spin-polarized r2SCAN+rVV10 on geometries relaxed without spin run on short-circuited metal/insulator/metal stack of monoclinic P21/c Hf0.5Zr0.5O2(001) with O-terminated RuO2(100) contacts on both sides, 8 cation planes thick, ordered alloy, clamped to the polar phase's lattice, twofold axis a along the polar phase's long axis, rutile RuO2 strained to fit the film, abrupt single-domain model (remark: not checked against measurements; an energy is sensitive to spin; the reference film became distorted at an interface) finished: energy relative to the same capacitor with a polar film = 19 meV per formula unit
r2SCAN on r2SCAN+rVV10 geometries run on clean silicon (111) surface with its 2×2 adatom–rest-atom reconstruction, S atom (in C2H5S; bonded to C, and to Si of the surface) of reacted EtSH (split into C2H5S (on Si) and H (on Si)), adsorbate coverage of 0.65 per nm² (remark: the real surface's full reconstruction is left out; other products may be lower) finished: Bader charge of S (ground state) = -0.72 e, Bader charge of S (with the core hole, counting its charge) = -0.42 e, adsorbate's gain of Bader electrons with the core hole (which overstates the charge transfer) = 0.34
r2SCAN run on amorphous phase of In-Ga-Zn-O with 2:3:1 cation stoichiometry, O atom (bonded to 2 In and 1 Ga; 3.02 Å from the defect) at an O vacancy holding two H (charge +2; as one H on metal and a hydroxyl; the missing O was bonded to 1 In, 2 Ga and 1 Zn; nearest metals Ga at 1.8 Å, Ga at 2.3 Å, In at 2.4 Å, Zn at 2.8 Å and Ga at 3.4 Å) (remark: such values missed their lab check; a learned potential made the glass; the sign means little, as η is near 1) finished: quadrupole coupling C_Q of ¹⁷O = -2.12 MHz, field-gradient asymmetry η = 0.95
r2SCAN with half a core hole run on amorphous InGaZnO4 quenched at 270 K/ps, O atom (of those within 4 Å) whose 1s level changes most at an O vacancy (charge 0) (remark: such values missed their lab check; a learned potential made the glass; some sites may ionize in a larger cell; some sites aren't minima in HSE06; some sites include a lasting rearrangement of the glass) finished: onset of the O K-edge absorption (where the cross-section reaches 0.25 Mb, with 1 eV broadening, calibrated to ZnO's measured peak, mean over 32 sites) = 531.51 eV, onset of the O K-edge absorption (where the cross-section reaches 0.25 Mb, with 1 eV broadening, calibrated to ZnO's measured peak, lowest of 32 sites) = 530.24 eV, onset of the O K-edge absorption (where the cross-section reaches 0.25 Mb, with 1 eV broadening, calibrated to ZnO's measured peak, highest of 32 sites) = 533.28 eV, scatter (1σ) of the onset of the O K-edge absorption (over 32 sites) = 0.68 eV, onset of the O K-edge absorption (where the cross-section reaches 0.25 Mb, with 1 eV broadening, calibrated to ZnO's measured peak, mean over the 3 sites where it's bonded to 2 Ga and 1 Zn) = 532.53 eV, onset of the O K-edge absorption (where the cross-section reaches 0.25 Mb, with 1 eV broadening, calibrated to ZnO's measured peak, mean over the 3 sites where it's bonded to 2 In, 1 Ga and 1 Zn) = 531.28 eV
PBEsol ΔSCF on r2SCAN+rVV10 geometries run on clean β-Si3N4(10-10) slab, Cl atom (in ClH2Si; bonded to Si) of reacted SiH2Cl2 (split into ClH2Si (on N) and Cl (on Si)), adsorbate coverage of 0.76 per nm² (remark: not checked against measurements; other products may be lower) finished: core-level Cl 2p3/2 binding-energy shift (relative to Cl bonded to Si in gaseous SiH2Cl2) = -1.05 eV
RPBE//rev-vdW-DF2 run on CHCHCH on the Al-terminated (100) surface of NiAl (remark: the same calculation in rev-vdW-DF2 missed its lab check) finished: formation energy (against CH4(g) and H2(g)) = 2.62 eV
r2SCAN+rVV10 run on antipolar Pbca phase of Hf0.5Zr0.5O2 with Y and P substituted on 6.25% and 6.25% of the cation sites, respectively, unstressed, disorder represented by a single Hf14Zr14Y2P2O64 quasirandom cell finished: volume per cation site = 33.78 Å³
harmonic transition-state theory on RPBE//rev-vdW-DF2 run on the reaction MoO2F2* → MoO2F* + F* on Mo(110) precovered with 14.3 Al per nm², 1.12 nm² cell (remark: an adsorbed state may be short-lived; it may split as it lands; may be too fast, as any rise to the separated fragments isn't counted) finished: log10 of the forward rate constant in s⁻¹ (200 °C) = 12.6, log10 of the forward rate constant in s⁻¹ (300 °C) = 12.6, log10 of the forward rate constant in s⁻¹ (400 °C) = 12.6
r2SCAN+rVV10//rev-vdW-DF2 run on reaction CoCp(CO)2(g) + 1/2 CH3CH(CH3)OH(g) → Co(s) + CpH(g) + 1/2 CH3C(CH3)O(g) + 2 CO(g) (remark: this method missed its lab check, putting depositions too far uphill) finished: electronic reaction energy = 2.11 eV, reaction free energy with each gas at 1 bar (200 °C) = 0.48 eV, reaction free energy with each gas at 1 bar (300 °C) = 0.18 eV, reaction free energy with each gas at 1 bar (400 °C) = -0.12 eV
HSE06//r2SCAN+rVV10 run on fluorinated anatase TiO2(101), with 5.2 terminal F and 5.2 bridging F per nm², after replacing 0.9 O per nm² by 2 F each, reaction O(surface) + 2 HF(g) → 2 F(surface) + H2O(g), 1.16 nm² cell (remark: not checked against measurements; a rebuilt layer, which a real surface needn't reach) finished: mean reaction energy (from zero up to this coverage) = -0.19 eV
r2SCAN with HSE06 band edges run on luzonite Ga3AlAs4 in P-43m, Rh on Al's site, an ordered alloy (remark: less sure for a partly filled d or f shell; a lower state may be missing; a charge may not be stable) finished: transition level above valence band (+1/0) = 0.65 eV, transition level below conduction band (+1/0) = 1.02 eV, transition level above valence band (0/-1) = 0.77 eV, transition level below conduction band (0/-1) = 0.90 eV
r2SCAN-D4/SMD//B3LYP-D4 run on breaking of the Si-O bond in a cluster model of SiO2, Si(OSiH3)F2-OSiH3, on reaction with OH⁻ in the aqueous phase, 4 extra explicit H2O, [etchant] = 1 M, associative pathway (remark: this method missed its lab check) finished: Gibbs energy of the reactant complex relative to the separated reactants (25 °C) = 27.2 kJ/mol, Gibbs energy of the first transition state relative to the separated reactants (Si-O forms and H transfer, 25 °C) = 29.2 kJ/mol, Gibbs energy of the intermediate relative to the separated reactants (adduct, 25 °C) = -50.2 kJ/mol, Gibbs energy of the second transition state relative to the separated reactants (Si-O breaks, 25 °C) = 6.9 kJ/mol, Gibbs energy of the product complex relative to the separated reactants (25 °C) = -43.4 kJ/mol